First-principles data

Crystal	Symmetry	System	Theory	Result
Y3C	R-3m	(11-20) surface, 5.3 Å film	rMS-RPBEl	E<sub>vac</sub> − E<sub>F</sub> 2.8 eV
MgFe<sub>4</sub>Rh<sub>5</sub>	P4/mmm	(1 1 0) face, film 6.3 angstroms in thickness	HSE	computed energy band gap 0.0 eV
Cd<sub>2</sub>TaN<sub>3</sub>	C2/m	-	GGA-PBEsol	volume per atom 12 Å3/atom
Sr<sub>2</sub>Mg<sub>4</sub>SnGe<sub>3</sub>	P-4m2	neutral point defect V<sub>Mg</sub> (site 2 of 3), cell size N<sub>atoms</sub> = 30	r2SCAN+SOC	electronic density of states near the Fermi level (within about 0.4 eV) 0.340 states/eV per atom
BaCa	P4/nmm	(0 0 1) face, film 9.0 angstroms in thickness	GGA-PBEsol	E<sub>vac</sub> − E<sub>F</sub> 2.3 eV
AgCd3PS6	Cc	neutral Cd interstitial, 44-atom cell, from the pure elements	GGA-PBEsol	E<sub>f</sub> 1.0 eV
Cs<sub>2</sub>TaF<sub>2</sub>Br<sub>4</sub>	C2/m	neutral point defect Ta<sub>i</sub>, cell size N<sub>atoms</sub> = 36	r²SCAN	maximum host-atom displacement Δr<sub>max</sub> 1.143 Å
KAgF<sub>6</sub>	R-3m	(11-20) face, film 7.7 angstroms in thickness	HSE	EA 7.7 eV
MnAlSi	Pnma	point defect Ga<sub>Al</sub>, on 1 of 8 sublattice sites	DD-PBE0+SOC	computed widest DOS gap near the Fermi level E<sub>F</sub> 0.872 eV; computed E<sub>gap</sub> (HOMO-LUMO) 0.872 eV
Ca2AgCu2	C2/c	-	r²SCAN	unit-cell parameter a 9.865 Å; b lattice parameter 5.632 Å; c lattice constant 7.871 Å; volumetric mass density 4.933 g/cm^3; mean nearest-neighbour distance 2.720 Å; ∠(a, c) of the conventional cell 104.0 deg
Ti<sub>2</sub>TaMo<sub>3</sub>	P3m1	-	SevenNet-l3i5 (machine-learned potential)	C<sub>44</sub> 37.17 GPa; ν<sub>VRH</sub> 0.404; aggregate compressional wave velocity V<sub>P</sub> 5.054 km/s; isotropic aggregate V<sub>S</sub> 2.027 km/s; Debye temperature from elastic constants 269.3 K
Y2IrSi	Amm2	(010) surface, 10.3 Å film	GGA-PBEsol	surface energy σ 1.5 J/m²
Sc<sub>3</sub>In<sub>3</sub>TiSe<sub>8</sub>	R-3m	-	PET-OMat-S (machine-learned potential)	ΔE<sub>f</sub> -1.2 eV per atom
In<sub>2</sub>Ga<sub>2</sub>PSb<sub>3</sub>	P3m1	(11-20) face, film 8.7 angstroms in thickness	HSE	computed direct gap E<sub>g</sub>,dir 1.684 eV
La<sub>4</sub>Ni<sub>3</sub>Pb<sub>4</sub>	R3	point defect K<sub>La</sub> (7-fold site), on 1 of 12 sublattice sites	GGA-PBEsol	energy of substitution 1.4 eV
Ca<sub>2</sub>AgGaN	P2<sub>1</sub>/m	(0 0 1) face, film 14.7 angstroms in thickness	HSE12s	computed energy band gap 0.0 eV